We ran r2SCAN+rVV10 on SnSO<sub>4</sub>F<sub>2</sub> (space group No. 14) and found that its density is 3.88 g/cm³, its energy above competing phases is 31 meV/atom and its cohesive energy is 4.30 eV/atom. We ran r2SCAN on the (1 0 1) face of AlScCa<sub>2</sub>O<sub>5</sub> (space group No. 62) and found that its surface energy is 1.4 J/m². We ran r2SCAN on Ga<sub>2</sub>La (space group No. 191) and found that its shear modulus is 58 GPa and its Young's modulus is 137 GPa. We ran r2SCAN+rVV10 on the (021) surface of Mo3Ga3Si2As (space group C2) and found that its surface energy is 2.0 J/m². When Ca<sub>2</sub>Sr<sub>3</sub>Ba<sub>3</sub>Na<sub>2</sub>B<sub>6</sub>N<sub>12</sub> (space group No. 166) is calculated with HSE06, the theoretical band gap is 3.3 eV. When interstitial H in Ni6PtSn (space group Fm-3m) is calculated with r2SCAN (remark: in a cell of 8 atoms), the binding energy of one added H atom is 0.07 eV and the volume that one added H atom takes up is 1.1 Å³. We ran r2SCAN on Ba<sub>4</sub>Ge<sub>3</sub>O<sub>10</sub> (space group No. 15) and found that its density is 5.37 g/cm³, its energy above competing phases is 39 meV/atom and its cohesive energy is 5.39 eV/atom. We ran r2SCAN on MgAs<sub>2</sub>O<sub>6</sub> (space group No. 15) and found that its volume is 13 Å³ per atom. When the (131) surface of YMg2Au (space group Cmcm) is calculated with r2SCAN, the work function is 3.5 eV. When AgInC<sub>2</sub>O<sub>6</sub> (space group No. 176) is calculated with r2SCAN+rVV10, the energy of formation is -1.4 eV per atom. We ran derived from a search for surface states (r2SCAN+rVV10) on BeMgTe<sub>2</sub> (space group No. 33) (remark: may differ on a face or cut of like energy) and found that its share of the crystal's semilocal gap that the face keeps is 99 %. When CaSnTeSe (space group P4/mmm) is calculated with r2SCAN+rVV10, the net moment is 0.0 μB per atom. When the (11-26) face of Zn<sub>2</sub>PtTa<sub>4</sub> (space group No. 180) is calculated with r2SCAN, the surface energy is 2.5 J/m². We ran PBEsol on Ti<sub>2</sub>PSe<sub>2</sub> (space group No. 166) and found that its bulk modulus is 52 GPa. When Tc2Ga3Si (space group P4mm) is calculated with r2SCAN (remark: the magnetic order is undecided), the largest atomic moment is 0.44 μB, the magnetisation is 0.09 T, the size of the spin polarisation at Fermi level is 51 % and the lead of parallel spins over the best other order is 4 meV per magnetic atom. We ran r2SCAN on GaCo<sub>3</sub>Fe<sub>2</sub> (space group No. 164) and found that its net moment is 1.7 μB per atom. When Cd16TeS15 (space group Im-3m) is calculated with r2SCAN+rVV10, the shear modulus is 39 GPa and the Young's modulus is 102 GPa. When AlTm<sub>3</sub>O<sub>6</sub> (space group No. 148) is calculated with r2SCAN, the volume is 12 Å³ per atom. When the (2 1 1) face of antiperovskite Ca<sub>3</sub>SbN is calculated with r2SCAN+rVV10, the surface energy is 1.2 J/m². When Cu<sub>2</sub>Ni<sub>3</sub>Sc (space group No. 198) is calculated with r2SCAN, the volume is 12 Å³ per atom. We ran r2SCAN+D4 on diyttrium tritelluride (space group No. 12) and found that its volume is 35 Å³ per atom. We ran r2SCAN on the (3 1 0) face of Tc<sub>24</sub>TaGe<sub>4</sub> (space group No. 217) and found that its surface energy is 2.5 J/m². When the (01-12) face of AlGa<sub>15</sub>Ir<sub>14</sub>Co (space group No. 160) is calculated with r2SCAN, the surface energy is 1.7 J/m². When the (0 1 0) face of Nb<sub>9</sub>Ta<sub>3</sub>Ga<sub>2</sub>Sc<sub>9</sub>CoO<sub>48</sub> (space group No. 1) (on: anion) is calculated with r2SCAN, the adsorption energy of CH3 on an anion is -0.18 eV.